Calculated properties

At the mBEEF level, a neutral Si interstitial in Ti4SiC2As (space group P-6m2) (32-atom cell, from the pure elements) (remark: doubtful: it includes the strain energy of another functional's geometry) shows a formation energy of 1.01 eV.
According to PBEsol, CoNi3B4 (space group Cm, #8) has a density of states within about 0.4 eV of the Fermi level of 0.384 states/eV per atom and an energy of mixing from NiB and CoB in the Cmcm structure of -2.185 meV/atom.
At the PET-OMAD-S (machine-learned potential) level, a sheet of Sn2GeSe6 (space group C2/m) (1 layer) (remark: doubtful: it includes the strain energy of another functional's geometry) shows a formation energy of -0.26 eV per atom.
At the rev-vdW-DF2 level, the Ag_Pb defect in PbZnSe2 (space group P63mc, #186) (1 out of 8) (remark: doubtful) shows a substitution energy of 1.43 eV.
At the r2SCAN level, Lu3TeSe2H3 (space group R32) shows a formation energy of -1.41 eV per atom.
According to r2SCAN, the V_As^{0} defect in Mg4Rh7As6 (space group Im-3m, #229) (34-atom supercell, referenced to the pure elements) has a formation energy of 2.07 eV.
At the HSE06 level, Ti5Pt3 (space group Cmmm) shows a density of states within about 0.4 eV of the Fermi level of 0.739 states/eV per atom.
According to PET-MAD-S 1.6+D3(BJ) (machine-learned potential), ordered K0.75Na0.25CuS (space group C2/m, #12) has a shear modulus (Hill average) of 29.75 GPa, a Young's modulus (Hill average) of 73.71 GPa, a highest zone-centre vibration of the computed cell of 339.8 cm⁻¹, an energy of mixing from KCuS and NaCuS in the P63/mmc structure of 14.16 meV/atom, a Poisson's ratio (Hill average) of 0.239 and a longitudinal speed of sound in a polycrystal of 4.909 km/s.